compound & system & theory & remark & quadrupole coupling C_Q of ¹⁷O [MHz] \\
\hline
amorphous InGaZnO₄ (a-InGaZnO₄) & O atom (bonded to 2 In, 1 Ga and 1 Zn; 3.98 Å from the defect) at interstitial H (charge +1; as a hydroxyl; nearest metals Zn at 2.2 Å, In at 2.6 Å, Ga at 2.7 Å, In at 2.8 Å and Ga at 2.9 Å) & HSE06 on r2SCAN geometries & such values missed their lab check; a learned potential made the glass & 3.23 \\
amorphous In-Ga-O with In:Ga = 1:1 & O atom (bonded to 2 In and 1 Ga; 2.43 Å from the defect) at an O vacancy holding one H (charge +1; as H on metal; the missing O was bonded to 2 In and 1 Ga; nearest metals Ga at 1.7 Å, In at 2.1 Å, In at 2.8 Å, Ga at 3.1 Å and Ga at 3.2 Å) & HSE06 on r2SCAN geometries & such values missed their lab check; a learned potential made the glass & 6.51 \\